## NbTa3Ru2 [Amm2]
LDA results
calculated band gap E_g: 0.00 eV

## L10 FePt [P4/mmm, no. 123], pressure: 3 GPa
HSE06 results
calculated band gap E_g: 0.00 eV

## PbZn2HgS4 [I-42m, no. 121]
HSE06 results
calculated band gap E_g: 2.24 eV

## ZrPtSSe3 [Pm]
HSE12s results
calculated band gap E_g: 0.73 eV

## CaZnPH [R-3m, no. 166]
HSE06 results
calculated band gap E_g: 1.44 eV

## InAlPAs [Pmm2, no. 25]
PBEsol results
calculated band gap E_g: 1.03 eV

## In4PAsSb2 [R3m, no. 160], pressure: 1 GPa
r2SCAN results
calculated band gap E_g: 0.00 eV

## RbAuS [Cmcm]
DD-RSH-CAM results
calculated band gap E_g: 3.75 eV